DFT results

Within DFT (LDA), ordered Ga<sub>0.75</sub>Al<sub>0.25</sub>P<sub>0.75</sub>Sb<sub>0.25</sub> (space group #8) is found to have a computed energy gap of 0.54 eV.